[ωB97X-D3(BJ)] gas-phase reaction Al(CH3)3 + Si(OH)(OSiH3)3 → Al(OSi(OSiH3)3)(CH3)2 + CH4, second reactant: a molecular model of a lone silanol; surface modeled: silica: activation entropy at 298 K and 1 bar (from separated reactants, singlet path) = -207.0 J/(mol K), zero-point contribution to the activation enthalpy (from separated reactants, singlet path) = -0.3 kJ/mol